Relaxed structures from a DFT study of interstitial Li at the C core of the basal 90° Shockley partial in SiC (P63mc)

They can include metastable forms and reference structures, such as a clean host or a free molecule. Learned potentials proposed many of the starting structures, and made any amorphous part.

The defect in the dipole's cell (C448LiSi448, net moment 1 μB), relaxed in r2SCAN:
897
Lattice="19.5304 -20.1947 -1.4829 17.7455 20.1947 1.5496 0 0 12.3107" pbc="T T T"
C 7.021 -2.928 -0.05
Si 5.324 -2.239 -0.079
C 19.091 -17.972 -0.024
Si 20.887 -17.346 -0.02
C 20.975 -15.452 0.001
C 15.684 -15.425 -0.01
Si 17.457 -14.803 -0.002
Si 22.767 -14.826 0.009
C 17.496 -12.91 0.016
C 22.81 -12.921 0.03
Si 15.734 -12.277 0.015
Si 21.038 -12.287 0.026
Si 26.382 -12.313 0.049
C 10.429 -10.41 0.023
C 15.737 -10.399 0.03
C 21.052 -10.393 0.041
Si 13.965 -9.78 0.03
Si 19.273 -9.763 0.039
C 8.65 -7.941 0.011
C 13.947 -7.903 0.046
Si 10.424 -7.35 0.037
Si 15.706 -7.269 0.05
C 31.81 -5.321 0.029
Si 6.941 -4.818 -0.015
Si 28.181 -4.578 0.036
C 33.729 -2.815 -0.001
C 28.171 -2.604 0.001
Si 31.962 -2.152 -0.019
C 26.396 -10.397 0.054
Si 24.617 -9.748 0.051
C 19.255 -7.867 0.054
C 24.617 -7.832 0.063
C 29.971 -7.83 0.052
Si 21.027 -7.233 0.061
Si 26.4 -7.18 0.065
C 10.426 -5.501 0.059
C 15.665 -5.392 0.066
C 20.978 -5.342 0.079
C 26.387 -5.258 0.078
Si 12.173 -4.844 0.062
Si 17.412 -4.736 0.075
Si 22.746 -4.695 0.089
C 12.161 -2.991 0.087
C 17.316 -2.846 0.092
C 22.635 -2.801 0.117
Si 10.425 -2.409 0.126
Si 15.53 -2.231 0.092
Si 20.811 -2.189 0.106
Si 26.231 -2.076 0.128
C 15.353 -0.345 0.09
C 20.599 -0.306 0.123
Si 13.527 0.242 0.123
Si 18.797 0.318 0.104
Si 24.056 0.37 0.188
C 10.504 -0.599 0.305
C 25.848 -0.22 0.296
C 29.618 -0.196 1.303
C 8.016 -0.411 1.398
C 2.892 -0.318 1.432
Si 4.707 0.294 1.403
Si 31.406 0.385 1.427
Si 18.235 -17.335 1.517
C 23.644 -15.47 1.547
C 18.322 -15.443 1.535
Si 14.829 -14.777 1.531
Si 20.103 -14.813 1.542
Si 7.766 -7.337 1.543
C 7.778 -5.477 1.531
C 4.424 -2.869 1.471
C 30.996 -2.762 1.532
Si 7.865 -2.309 1.493
Si 2.696 -2.214 1.469
Si 34.661 -2.188 1.532
Si 29.208 -2.052 1.5
C 34.868 -0.294 1.495
Si 36.668 0.331 1.511
C 4.91 2.184 1.456
C 31.581 2.274 1.501
Si 6.744 2.776 1.468
Si 33.354 2.881 1.517
Si 28.165 3.023 1.525
C 6.803 4.682 1.508
C 28.177 4.872 1.54
Si 29.946 5.453 1.54
C 12.202 9.769 1.549
Si 10.427 10.433 1.543
Si 15.773 10.401 1.55
C 15.797 12.304 1.532
C 21.102 12.29 1.54
Si 17.581 12.929 1.531
Si 22.874 12.9 1.543
Si 12.239 12.969 1.529
C 17.639 14.822 1.513
C 22.914 14.782 1.525
Si 14.095 15.481 1.507
Si 19.429 15.452 1.511
C 19.543 17.348 1.485
Si 17.799 17.994 1.481
C 14.854 -12.894 1.55
C 20.148 -12.915 1.561
C 25.481 -12.942 1.583
Si 13.09 -12.27 1.551
Si 18.38 -12.285 1.559
Si 23.706 -12.294 1.574
C 13.087 -10.404 1.566
C 18.389 -10.397 1.574
C 23.723 -10.389 1.586
Si 11.313 -9.801 1.565
Si 16.615 -9.769 1.573
Si 21.941 -9.756 1.584
Si 27.289 -9.749 1.596
C 11.305 -7.938 1.577
C 16.595 -7.881 1.589
C 21.931 -7.853 1.598
C 27.296 -7.821 1.601
Si 13.061 -7.3 1.59
Si 18.359 -7.248 1.596
Si 23.709 -7.211 1.605
Si 29.079 -7.174 1.589
C 13.036 -5.429 1.613
C 18.309 -5.361 1.614
C 23.672 -5.312 1.622
C 29.093 -5.239 1.576
Si 9.534 -4.893 1.581
Si 14.785 -4.776 1.612
Si 20.067 -4.718 1.622
Si 30.923 -4.663 1.565
Si 25.451 -4.647 1.628
C 9.538 -3.043 1.618
C 14.719 -2.905 1.636
C 19.956 -2.825 1.643
Si 12.963 -2.289 1.607
Si 18.153 -2.208 1.637
C 17.961 -0.322 1.647
Si 16.156 0.298 1.64
C 10.328 2.061 1.63
C 15.946 2.192 1.625
C 21.255 2.229 1.634
C 26.43 2.392 1.635
Si 12.238 2.663 1.614
Si 17.707 2.833 1.622
Si 22.991 2.879 1.638
C 12.2 4.61 1.589
C 17.615 4.722 1.6
C 22.923 4.764 1.606
Si 8.61 5.29 1.556
Si 13.997 5.297 1.589
Si 19.38 5.364 1.6
Si 24.664 5.436 1.594
C 8.627 7.219 1.553
C 13.978 7.216 1.572
C 19.338 7.257 1.58
C 24.643 7.306 1.577
C 29.952 7.323 1.559
Si 12.196 7.853 1.564
Si 17.556 7.875 1.574
Si 22.869 7.899 1.578
Si 28.179 7.926 1.562
C 17.548 9.767 1.556
C 22.857 9.772 1.564
Si 21.089 10.402 1.558
Si 26.397 10.389 1.567
C 25.36 -2.747 1.664
Si 23.498 -2.157 1.661
C 12.875 -0.459 1.655
C 23.232 -0.279 1.712
Si 9.763 0.212 1.715
Si 21.434 0.338 1.669
Si 26.627 0.547 1.877
Si 28.831 0.55 2.806
Si 7.228 0.238 2.919
C 6.988 -2.966 3.022
Si 5.291 -2.256 3.017
Li 11.597 -0.763 3.02
C 5.457 -0.356 2.976
C 32.23 -0.265 2.98
Si 2.043 0.32 2.985
Si 34.027 0.347 3.029
C 7.593 2.123 3.036
C 2.221 2.211 3.002
C 29.006 2.397 3.042
Si 4.031 2.828 3.005
Si 30.764 2.944 3.047
Si 5.916 5.338 3.049
C 14.971 14.836 3.05
Si 16.772 15.462 3.048
C 16.886 17.36 3.025
C 19.09 -17.972 3.056
Si 20.885 -17.346 3.062
C 20.974 -15.452 3.08
C 15.684 -15.425 3.067
Si 17.457 -14.803 3.075
Si 22.765 -14.825 3.09
C 17.496 -12.909 3.094
C 22.809 -12.92 3.108
Si 15.734 -12.277 3.093
Si 21.037 -12.287 3.104
Si 26.381 -12.312 3.13
C 10.428 -10.409 3.1
C 15.736 -10.398 3.109
C 21.051 -10.392 3.119
C 26.396 -10.396 3.132
Si 13.964 -9.78 3.109
Si 19.273 -9.763 3.117
Si 24.617 -9.747 3.129
C 8.647 -7.94 3.087
C 13.947 -7.902 3.125
C 19.256 -7.867 3.133
C 24.617 -7.832 3.141
C 29.971 -7.829 3.129
Si 10.419 -7.341 3.11
Si 15.706 -7.267 3.133
Si 21.027 -7.233 3.14
Si 26.4 -7.179 3.143
C 10.405 -5.481 3.129
C 31.81 -5.321 3.107
Si 6.925 -4.84 3.057
Si 12.138 -4.802 3.138
Si 28.181 -4.578 3.113
C 33.73 -2.815 3.077
C 28.172 -2.604 3.078
Si 31.963 -2.152 3.058
C 34.197 2.238 3.054
C 9.495 4.634 3.123
C 14.93 4.702 3.133
C 20.278 4.738 3.143
C 25.546 4.836 3.133
C 30.809 4.818 3.074
Si 11.303 5.274 3.119
Si 16.706 5.349 3.132
Si 22.032 5.384 3.14
Si 27.3 5.471 3.09
C 11.302 7.205 3.103
C 16.667 7.247 3.114
C 21.996 7.271 3.12
C 27.294 7.332 3.099
Si 9.524 7.86 3.093
Si 14.877 7.859 3.106
Si 20.219 7.885 3.116
Si 25.519 7.919 3.112
C 9.534 9.784 3.083
C 14.877 9.762 3.09
C 20.207 9.769 3.098
C 25.511 9.781 3.107
Si 13.101 10.409 3.084
Si 18.436 10.402 3.092
Si 23.738 10.394 3.101
C 13.124 12.322 3.07
C 18.455 12.298 3.073
C 23.74 12.269 3.086
Si 14.916 12.939 3.067
Si 20.231 12.92 3.074
C 20.284 14.809 3.056
Si 22.064 15.429 3.055
C 15.662 -5.388 3.154
C 20.978 -5.342 3.158
C 26.387 -5.258 3.156
Si 17.409 -4.734 3.157
Si 22.747 -4.694 3.167
C 12.056 -2.889 3.164
C 17.307 -2.842 3.178
C 22.635 -2.801 3.195
Si 10.225 -2.479 3.223
Si 15.517 -2.23 3.174
Si 20.811 -2.189 3.186
Si 26.232 -2.076 3.206
C 15.34 -0.341 3.208
C 20.598 -0.305 3.204
Si 13.549 0.295 3.182
Si 18.795 0.32 3.188
C 13.241 2.157 3.163
C 18.613 2.213 3.165
C 23.871 2.262 3.183
Si 9.465 2.713 3.151
Si 15.02 2.816 3.153
Si 20.363 2.851 3.168
Si 25.571 2.974 3.171
Si 24.057 0.371 3.265
C 25.85 -0.22 3.373
C 9.725 -0.575 3.555
C 8.21 -0.561 4.257
C 29.618 -0.196 4.38
C 2.868 -0.319 4.536
Si 4.665 0.301 4.521
Si 31.406 0.385 4.505
C 17.984 19.889 4.536
Si 18.233 -17.334 4.595
C 23.641 -15.465 4.63
C 18.32 -15.442 4.612
Si 14.829 -14.776 4.609
Si 20.101 -14.812 4.62
C 14.854 -12.894 4.628
C 20.147 -12.914 4.639
Si 13.089 -12.27 4.628
Si 18.38 -12.284 4.636
C 13.086 -10.403 4.643
Si 11.312 -9.799 4.64
C 11.301 -7.934 4.649
Si 7.762 -7.346 4.622
C 7.768 -5.491 4.61
Si 30.923 -4.663 4.642
C 4.412 -2.88 4.562
C 30.996 -2.762 4.61
Si 7.838 -2.395 4.567
Si 2.687 -2.216 4.557
Si 34.661 -2.189 4.611
Si 29.209 -2.052 4.578
C 34.867 -0.294 4.575
Si 36.667 0.331 4.594
C 4.893 2.191 4.551
C 31.581 2.274 4.578
Si 6.727 2.791 4.568
Si 33.354 2.881 4.594
Si 28.165 3.023 4.602
C 6.796 4.692 4.597
C 28.177 4.872 4.618
Si 8.607 5.296 4.647
Si 29.946 5.453 4.617
C 8.627 7.223 4.635
C 13.986 7.23 4.65
C 29.952 7.323 4.636
Si 12.198 7.854 4.64
Si 28.179 7.926 4.639
C 12.203 9.77 4.625
C 17.548 9.768 4.633
C 22.856 9.771 4.641
Si 10.427 10.434 4.62
Si 15.772 10.4 4.626
Si 21.087 10.399 4.635
Si 26.397 10.389 4.644
C 15.796 12.304 4.609
C 21.097 12.286 4.617
Si 17.58 12.928 4.609
Si 22.868 12.892 4.62
Si 12.24 12.97 4.606
C 17.638 14.821 4.591
C 22.901 14.77 4.603
Si 14.095 15.481 4.585
Si 19.427 15.451 4.59
C 19.541 17.348 4.566
Si 17.797 17.993 4.561
C 25.48 -12.939 4.664
Si 23.705 -12.292 4.653
C 18.389 -10.397 4.652
C 23.723 -10.388 4.664
Si 16.615 -9.768 4.652
Si 21.941 -9.755 4.662
Si 27.289 -9.748 4.674
C 16.595 -7.881 4.668
C 21.932 -7.852 4.676
C 27.296 -7.82 4.679
Si 13.055 -7.291 4.659
Si 18.359 -7.247 4.674
Si 23.71 -7.211 4.682
Si 29.079 -7.173 4.667
C 13.019 -5.41 4.676
C 18.308 -5.36 4.692
C 23.672 -5.312 4.7
C 29.093 -5.239 4.654
Si 9.53 -4.924 4.687
Si 14.762 -4.756 4.686
Si 20.066 -4.716 4.7
Si 25.451 -4.647 4.705
C 14.66 -2.861 4.705
C 19.954 -2.824 4.722
C 25.361 -2.747 4.741
Si 12.875 -2.27 4.733
Si 18.15 -2.204 4.717
Si 23.5 -2.157 4.739
C 17.957 -0.318 4.732
Si 16.15 0.308 4.737
Si 21.437 0.339 4.746
C 10.477 2.099 4.714
C 15.943 2.199 4.701
C 21.256 2.23 4.711
C 26.431 2.392 4.712
Si 12.295 2.756 4.696
Si 17.707 2.837 4.698
Si 22.992 2.879 4.715
C 12.227 4.659 4.666
C 17.615 4.725 4.676
C 22.923 4.764 4.683
Si 14.014 5.322 4.667
Si 19.38 5.365 4.677
Si 24.665 5.436 4.671
C 19.338 7.258 4.657
C 24.643 7.306 4.654
Si 17.556 7.876 4.651
Si 22.869 7.899 4.655
C 9.518 -3.093 4.763
C 12.567 -0.374 4.754
C 23.234 -0.278 4.79
Si 10.62 0.22 4.97
Si 26.628 0.547 4.955
Si 7.451 0.213 5.89
Si 28.831 0.55 5.883
C 5.583 -0.357 6.001
C 19.087 -17.97 6.135
Si 20.882 -17.343 6.141
C 15.683 -15.425 6.145
Si 6.925 -4.853 6.143
C 6.987 -2.982 6.114
Si 5.309 -2.253 6.09
Si 31.963 -2.152 6.136
C 32.229 -0.265 6.058
Si 2.035 0.322 6.076
Si 34.025 0.347 6.107
C 7.66 2.112 6.079
C 2.216 2.215 6.086
C 34.196 2.238 6.132
C 29.006 2.397 6.12
Si 4.027 2.834 6.091
Si 30.764 2.944 6.124
Si 5.913 5.343 6.133
C 13.123 12.323 6.147
Si 14.916 12.939 6.145
C 14.971 14.836 6.128
C 20.28 14.805 6.135
Si 22.058 15.42 6.138
Si 16.772 15.462 6.127
C 16.886 17.36 6.105
C 20.971 -15.449 6.158
Si 17.456 -14.802 6.153
Si 22.762 -14.822 6.168
C 17.495 -12.909 6.171
C 22.807 -12.918 6.187
Si 15.733 -12.277 6.17
Si 21.036 -12.286 6.182
Si 26.383 -12.311 6.207
C 10.428 -10.409 6.177
C 15.735 -10.397 6.185
C 21.051 -10.391 6.196
C 26.397 -10.395 6.21
Si 13.963 -9.777 6.183
Si 19.273 -9.762 6.194
Si 24.618 -9.747 6.207
C 8.647 -7.944 6.165
C 13.943 -7.897 6.196
C 19.256 -7.867 6.21
C 24.617 -7.831 6.219
C 29.971 -7.828 6.207
Si 10.421 -7.354 6.193
Si 15.702 -7.261 6.205
Si 21.028 -7.233 6.217
Si 26.401 -7.179 6.221
C 10.414 -5.504 6.216
C 15.653 -5.377 6.222
C 20.979 -5.342 6.235
C 26.387 -5.258 6.233
C 31.81 -5.321 6.185
Si 12.142 -4.817 6.226
Si 17.403 -4.73 6.23
Si 22.747 -4.694 6.244
Si 28.181 -4.578 6.191
C 17.291 -2.838 6.248
C 33.729 -2.815 6.155
C 28.172 -2.604 6.156
Si 15.495 -2.221 6.249
C 13.243 2.165 6.241
C 18.616 2.215 6.241
Si 9.526 2.703 6.224
Si 15.023 2.813 6.234
Si 20.365 2.853 6.244
Si 25.572 2.974 6.249
C 9.516 4.631 6.197
C 14.934 4.705 6.211
C 20.279 4.74 6.22
C 25.546 4.836 6.211
C 30.809 4.818 6.151
Si 11.314 5.291 6.2
Si 16.709 5.35 6.211
Si 22.033 5.385 6.218
Si 27.3 5.471 6.167
C 11.305 7.215 6.182
C 16.669 7.249 6.193
C 21.996 7.271 6.198
C 27.294 7.332 6.177
Si 9.526 7.865 6.172
Si 14.881 7.867 6.185
Si 20.219 7.884 6.193
Si 25.519 7.919 6.189
C 9.534 9.787 6.161
C 14.879 9.766 6.168
C 20.206 9.768 6.176
C 25.511 9.78 6.184
Si 13.102 10.41 6.162
Si 18.435 10.401 6.17
Si 23.736 10.39 6.179
C 18.453 12.297 6.151
C 23.735 12.263 6.164
Si 20.229 12.917 6.153
C 12.082 -2.929 6.261
C 22.636 -2.8 6.272
Si 10.316 -2.402 6.312
Si 20.813 -2.188 6.262
Si 26.233 -2.076 6.283
C 15.266 -0.336 6.263
C 20.603 -0.304 6.28
Si 13.427 0.275 6.287
Si 18.802 0.323 6.263
Si 24.059 0.371 6.343
C 23.871 2.262 6.261
C 25.851 -0.22 6.451
C 9.882 -0.568 6.616
C 8.3 -0.552 7.304
C 29.617 -0.196 7.458
C 4.426 -2.873 7.638
Si 7.888 -2.386 7.628
Si 2.7 -2.213 7.632
C 2.914 -0.317 7.598
Si 4.744 0.296 7.568
Si 31.405 0.385 7.583
C 4.921 2.188 7.616
Si 6.764 2.771 7.626
Si 17.795 17.993 7.643
C 17.979 19.889 7.622
Si 18.232 -17.332 7.673
C 23.644 -15.467 7.701
C 18.32 -15.441 7.69
Si 14.829 -14.777 7.686
Si 20.1 -14.811 7.698
C 14.854 -12.894 7.706
C 20.146 -12.913 7.717
C 25.481 -12.942 7.738
Si 13.09 -12.271 7.705
Si 18.379 -12.284 7.714
Si 23.706 -12.293 7.729
C 13.088 -10.405 7.719
C 18.388 -10.396 7.729
C 23.723 -10.389 7.741
Si 11.314 -9.804 7.72
Si 16.614 -9.767 7.727
Si 21.942 -9.755 7.739
C 11.305 -7.942 7.73
C 16.594 -7.878 7.741
Si 7.767 -7.344 7.702
Si 13.059 -7.298 7.738
Si 18.358 -7.246 7.749
Si 29.079 -7.173 7.745
C 7.78 -5.487 7.691
C 29.093 -5.239 7.732
Si 30.923 -4.663 7.72
C 30.996 -2.762 7.688
Si 34.659 -2.188 7.69
Si 29.208 -2.052 7.656
C 34.864 -0.294 7.654
Si 36.662 0.332 7.674
C 31.58 2.274 7.656
Si 33.353 2.881 7.672
Si 28.165 3.023 7.68
C 6.809 4.681 7.666
C 12.236 4.669 7.745
C 28.177 4.872 7.695
Si 8.618 5.29 7.721
Si 14.021 5.328 7.746
Si 24.665 5.436 7.749
Si 29.946 5.453 7.695
C 8.63 7.221 7.711
C 13.99 7.235 7.727
C 19.34 7.259 7.735
C 24.643 7.306 7.732
C 29.952 7.322 7.713
Si 12.201 7.859 7.719
Si 17.557 7.877 7.729
Si 22.869 7.898 7.734
Si 28.179 7.926 7.717
C 12.204 9.773 7.704
C 17.548 9.768 7.712
C 22.855 9.77 7.72
Si 10.428 10.436 7.698
Si 15.773 10.403 7.705
Si 21.086 10.397 7.713
Si 26.396 10.386 7.723
C 15.796 12.305 7.687
C 21.096 12.284 7.696
Si 17.58 12.928 7.687
Si 22.867 12.888 7.699
Si 12.24 12.97 7.684
C 17.637 14.821 7.67
C 22.9 14.763 7.683
Si 19.426 15.449 7.671
Si 14.095 15.481 7.663
C 19.539 17.346 7.65
Si 27.29 -9.747 7.751
C 21.932 -7.852 7.753
C 27.296 -7.82 7.757
Si 23.71 -7.211 7.76
C 13.027 -5.425 7.757
C 18.307 -5.359 7.765
C 23.673 -5.312 7.778
Si 9.546 -4.912 7.76
Si 14.763 -4.756 7.765
Si 20.066 -4.716 7.775
Si 25.451 -4.647 7.783
C 9.562 -3.081 7.825
C 14.668 -2.863 7.786
C 19.953 -2.823 7.794
C 25.361 -2.747 7.819
Si 12.884 -2.262 7.807
Si 18.148 -2.204 7.786
Si 23.5 -2.157 7.816
C 17.952 -0.318 7.791
Si 16.142 0.306 7.788
Si 21.439 0.339 7.823
C 10.511 2.088 7.794
C 15.949 2.199 7.774
C 21.256 2.231 7.789
C 26.43 2.392 7.79
Si 12.311 2.767 7.779
Si 17.71 2.837 7.775
Si 22.992 2.88 7.793
C 17.618 4.726 7.754
C 22.923 4.764 7.761
Si 19.381 5.366 7.755
C 12.602 -0.378 7.861
C 23.235 -0.278 7.867
Si 10.723 0.192 8.041
Si 26.628 0.547 8.033
Si 7.51 0.213 8.973
Si 28.831 0.55 8.961
C 5.624 -0.355 9.075
C 32.228 -0.265 9.136
Si 2.055 0.322 9.139
C 19.09 -17.971 9.209
Si 20.886 -17.344 9.214
C 20.974 -15.45 9.234
C 15.683 -15.425 9.223
Si 17.456 -14.802 9.231
Si 22.766 -14.825 9.242
C 17.496 -12.909 9.249
Si 15.734 -12.278 9.248
C 8.649 -7.943 9.245
Si 6.939 -4.838 9.219
C 7.021 -2.962 9.186
C 33.728 -2.815 9.233
C 28.172 -2.604 9.234
Si 5.335 -2.247 9.162
Si 31.962 -2.152 9.214
Si 34.023 0.348 9.185
C 7.683 2.111 9.151
C 2.224 2.215 9.156
C 34.195 2.238 9.21
C 29.006 2.397 9.198
Si 4.038 2.831 9.156
Si 30.763 2.944 9.202
C 30.809 4.818 9.229
Si 5.918 5.337 9.202
Si 27.3 5.471 9.245
Si 9.527 7.866 9.248
C 9.535 9.788 9.238
C 14.88 9.768 9.247
Si 13.102 10.411 9.241
Si 18.435 10.401 9.249
C 13.123 12.323 9.226
C 18.454 12.297 9.23
C 23.739 12.264 9.242
Si 14.916 12.939 9.224
Si 20.231 12.918 9.231
C 14.971 14.836 9.206
C 20.284 14.807 9.214
Si 22.064 15.424 9.215
Si 16.771 15.461 9.205
C 16.884 17.359 9.184
C 22.809 -12.92 9.263
Si 21.037 -12.287 9.259
Si 26.383 -12.312 9.282
C 10.428 -10.411 9.256
C 15.737 -10.4 9.262
C 21.051 -10.392 9.274
C 26.396 -10.396 9.287
Si 13.965 -9.782 9.261
Si 19.273 -9.762 9.271
Si 24.618 -9.748 9.284
C 13.948 -7.906 9.272
C 19.255 -7.867 9.286
C 24.617 -7.832 9.296
C 29.971 -7.829 9.285
Si 10.424 -7.353 9.27
Si 15.704 -7.264 9.282
Si 21.027 -7.233 9.294
Si 26.4 -7.179 9.299
C 10.42 -5.505 9.292
C 15.66 -5.382 9.297
C 20.978 -5.342 9.311
C 26.387 -5.258 9.311
C 31.81 -5.321 9.263
Si 12.152 -4.824 9.302
Si 17.408 -4.733 9.306
Si 22.747 -4.694 9.321
Si 28.181 -4.578 9.269
C 12.106 -2.942 9.335
C 17.306 -2.841 9.322
C 22.635 -2.801 9.348
Si 15.517 -2.225 9.321
Si 20.812 -2.188 9.337
C 15.323 -0.339 9.325
Si 13.515 0.274 9.346
Si 18.798 0.321 9.332
C 13.264 2.168 9.318
C 18.614 2.214 9.318
C 23.87 2.262 9.339
Si 9.555 2.692 9.297
Si 15.033 2.817 9.312
Si 20.363 2.852 9.323
Si 25.571 2.974 9.327
C 9.524 4.628 9.271
C 14.94 4.709 9.289
C 20.278 4.739 9.299
C 25.546 4.836 9.289
Si 11.319 5.294 9.278
Si 16.712 5.352 9.289
Si 22.032 5.384 9.296
C 11.307 7.217 9.26
C 16.671 7.25 9.271
C 21.996 7.271 9.276
C 27.295 7.332 9.254
Si 14.883 7.868 9.264
Si 20.219 7.884 9.272
Si 25.52 7.918 9.268
C 20.206 9.768 9.256
C 25.511 9.779 9.263
Si 23.737 10.391 9.257
Si 10.345 -2.4 9.387
Si 26.232 -2.076 9.361
C 20.6 -0.305 9.352
Si 24.058 0.371 9.421
C 25.85 -0.22 9.529
C 9.956 -0.561 9.697
C 8.353 -0.535 10.418
C 29.616 -0.195 10.536
Si 4.745 0.297 10.63
Si 18.235 -17.334 10.749
C 4.431 -2.869 10.705
Si 7.921 -2.365 10.711
Si 2.704 -2.212 10.703
Si 29.208 -2.052 10.734
C 2.915 -0.316 10.666
C 34.867 -0.294 10.729
Si 36.667 0.332 10.745
Si 31.404 0.385 10.661
C 4.921 2.188 10.684
C 31.58 2.274 10.734
Si 6.759 2.773 10.689
C 6.808 4.682 10.735
C 17.639 14.821 10.747
Si 14.094 15.481 10.741
Si 19.428 15.451 10.747
C 19.543 17.348 10.723
Si 17.799 17.994 10.718
C 17.991 19.89 10.692
C 23.646 -15.47 10.778
C 18.321 -15.442 10.768
Si 14.829 -14.777 10.764
Si 20.102 -14.813 10.775
C 14.855 -12.894 10.783
C 20.147 -12.914 10.794
C 25.482 -12.944 10.815
Si 13.09 -12.27 10.783
Si 18.38 -12.285 10.792
Si 23.707 -12.294 10.806
C 13.088 -10.404 10.798
C 18.389 -10.397 10.807
C 23.723 -10.39 10.819
Si 11.314 -9.804 10.798
Si 16.615 -9.769 10.805
Si 21.942 -9.756 10.817
Si 27.289 -9.749 10.829
C 11.306 -7.942 10.809
C 16.595 -7.882 10.818
C 21.931 -7.853 10.831
C 27.296 -7.821 10.834
Si 7.768 -7.336 10.78
Si 13.064 -7.307 10.814
Si 18.359 -7.248 10.827
Si 23.709 -7.211 10.838
Si 29.079 -7.174 10.823
C 7.785 -5.475 10.771
C 13.041 -5.442 10.828
C 18.309 -5.361 10.843
C 29.093 -5.239 10.81
Si 9.555 -4.908 10.834
Si 14.776 -4.765 10.841
Si 30.922 -4.663 10.798
C 30.995 -2.762 10.766
Si 34.66 -2.188 10.766
Si 33.353 2.881 10.75
Si 28.165 3.023 10.758
C 12.241 4.671 10.822
C 17.616 4.724 10.834
C 22.923 4.764 10.839
C 28.177 4.872 10.773
Si 8.615 5.296 10.786
Si 14.022 5.327 10.823
Si 19.38 5.365 10.834
Si 24.664 5.436 10.827
Si 29.946 5.453 10.773
C 8.629 7.224 10.784
C 13.991 7.234 10.804
C 19.339 7.258 10.814
C 24.643 7.306 10.81
C 29.953 7.323 10.791
Si 12.201 7.857 10.798
Si 17.556 7.876 10.809
Si 22.869 7.899 10.812
Si 28.179 7.926 10.795
C 12.204 9.772 10.782
C 17.548 9.768 10.791
C 22.856 9.771 10.798
Si 10.428 10.435 10.776
Si 15.773 10.401 10.784
Si 21.088 10.4 10.791
Si 26.397 10.387 10.802
C 15.796 12.304 10.766
C 21.1 12.287 10.773
Si 17.581 12.928 10.765
Si 22.872 12.894 10.777
Si 12.24 12.97 10.762
C 22.911 14.772 10.76
C 23.672 -5.312 10.855
Si 20.067 -4.717 10.853
Si 25.451 -4.647 10.861
C 9.586 -3.08 10.899
C 14.7 -2.876 10.859
C 19.958 -2.825 10.872
C 25.36 -2.747 10.897
Si 12.927 -2.277 10.867
Si 18.155 -2.206 10.864
Si 23.498 -2.157 10.893
C 12.741 -0.392 10.877
C 17.968 -0.321 10.868
C 23.232 -0.279 10.944
Si 16.164 0.301 10.865
Si 21.434 0.338 10.9
C 10.536 2.091 10.871
C 15.947 2.195 10.856
C 21.255 2.229 10.867
C 26.43 2.392 10.868
Si 12.322 2.77 10.855
Si 17.707 2.835 10.855
Si 22.991 2.879 10.871
Si 10.933 0.197 11.048
Si 26.627 0.547 11.111
Si 28.83 0.55 12.039
C 5.591 -0.35 12.147
Si 7.471 0.233 12.086
C 32.23 -0.265 12.213
Si 2.049 0.322 12.208
C 7.655 2.129 12.22
C 2.224 2.213 12.231
Si 4.037 2.827 12.229
Si 34.026 0.347 12.262
C 34.197 2.238 12.287
C 29.006 2.397 12.275
Si 9.509 2.716 12.34
Si 30.763 2.944 12.28
C 9.509 4.639 12.334
C 30.809 4.818 12.307
Si 5.919 5.335 12.277
Si 27.3 5.471 12.323
C 11.305 7.209 12.338
C 16.667 7.245 12.349
C 27.294 7.332 12.332
Si 9.526 7.861 12.325
Si 14.878 7.861 12.344
Si 25.52 7.919 12.345
C 9.534 9.785 12.316
C 14.878 9.763 12.326
C 20.207 9.77 12.333
C 25.511 9.78 12.341
Si 13.101 10.409 12.319
Si 18.436 10.402 12.326
Si 23.738 10.394 12.335
C 13.124 12.322 12.304
C 18.456 12.298 12.307
C 23.741 12.269 12.32
Si 14.916 12.939 12.301
Si 20.233 12.921 12.308
C 14.971 14.836 12.283
C 20.287 14.809 12.289
Si 22.068 15.43 12.289
Si 16.772 15.462 12.282
C 16.885 17.36 12.259
C 13.242 2.137 12.401
C 18.613 2.212 12.398
C 23.87 2.261 12.417
Si 15.016 2.802 12.395
Si 20.363 2.851 12.401
Si 25.571 2.974 12.404
C 14.93 4.696 12.368
C 20.278 4.738 12.377
C 25.546 4.836 12.367
Si 11.31 5.281 12.353
Si 16.706 5.346 12.369
Si 22.032 5.384 12.374
C 21.996 7.271 12.354
Si 20.219 7.885 12.35
C 17.988 19.89 13.765
